Calculated properties

| Formula | Symmetry | System | Functional | Remark | Result |
|---|---|---|---|---|---|
| MoOBr<sub>3</sub>(ads) → MoBr<sub>3</sub>(ads) + O(ads) on Si-terminated Mo<sub>5</sub>Si<sub>3</sub>(110) | - | - | optB88-vdW//rev-vdW-DF2 | the same calculation in rev-vdW-DF2 missed its lab check | activation barrier from the adsorbed reactant 0.25 eV |
| β-Si3N4(0001) with 6.0 NH2 and 6.0 NH per nm² | - | C atom (in a molecule with no bond to the surface; bonded to 2 H and 2 C; one of 2 alike) of intact adsorbed Ru(EtCp)2, coverage 0.67 per nm² | r²SCAN ΔSCF on r²SCAN+rVV10 geometries | its lab check passed, but had no case like this | core-level C 1s binding energy (from the vacuum level of the adsorbate-free surface, calibrated to one measured line) 289.40 eV |
| α-quartz GeO2 | P3121 | Al on Ge's site next to F on O's site, charge -1, spin 1/2, about C1 symmetry, nucleus: Al with 3 O at 1.72 to 1.74 Å and 1 F at 1.73 Å, part of the defect, 3.28 Å from the atom with the most spin | DD-PBE0 on HSE06 geometries | this charge is never the stable one; the isotropic part lacks core polarization | isotropic ²⁷Al hyperfine coupling a -0.26 MHz; axial ²⁷Al hyperfine coupling b (A∥ = a + 2b) 0.66 MHz |
| zinc-blende GaAs | - | lithium–gallium complex (Li<sub>i</sub>–Ga<sub>As</sub>), ground-state configuration in each charge state | DD-r²SCAN | - | lowest principal value of the elastic dipole (positive if it expands the crystal) (charge 0) 1.0 eV; middle principal value of the elastic dipole (positive if it expands the crystal) (charge 0) 6.6 eV; highest principal value of the elastic dipole (positive if it expands the crystal) (charge 0) 8.0 eV |
| substitutional Ga on the Si site near the interface of Si<sub>3</sub>N<sub>4</sub> on the polar faces of GaN | - | interface 1, GaN (0001) (Ga face)/amorphous Si<sub>3</sub>N<sub>4</sub>, d = 2.6 Å into the Si<sub>3</sub>N<sub>4</sub>, site bonded to 4 N atoms | HISS | one site in one model; the defect moves or rebonds away from this site; the same calculation in HSE06 missed its lab check | transition level above valence band of GaN (0/-1) 1.15 eV |
| rearranged form of amorphous SiO2 with F | - | one impact of a neutral 50 eV Ar atom, incident along the normal, on a line that passes 0.81 Å from F at the top and 1.47 Å from Si 1.3 Å below the top, slab at 0 K | r²SCAN molecular dynamics | the total energy wasn't well conserved; one trajectory, not a mean; a learned potential made the glass | greatest recoil energy of any of the slab's O atoms 4.05 eV; greatest recoil energy of any of the slab's Si atoms 5.87 eV; greatest recoil energy of any of the slab's F atoms 14.10 eV |
| F-covered Ag(100) at a coverage of 24.1 F atoms/nm², starting from the clean surface | - | in-plane supercell area: 1.33 nm2 | r²SCAN+rVV10 | a rebuilt layer, which a real surface needn't reach; from a provisional projection | mean F-Ag ICOHP (added F bonded to 6 Ag, with at least one of those over 0.6 Å above it) -0.52 eV; mean F-Ag bond order ICOBI (added F bonded to 6 Ag, with at least one of those over 0.6 Å above it) 0.07 |
| AlN(10-10), with one OH on each top Al and one H on each top N | - | band of the torsion of OH bonded to Al (one mode per cell) at the reacting site after the step O-H* + SiMe3(NMe2) → O-SiMe3* + HNMe2, 0.9 nm² cell | rev-vdW-DF2 | not checked against measurements; the product may have lower forms; less sure, as it couples to atoms that were held | infrared intensity (per cell, field normal to the surface) 6.8 km/mol |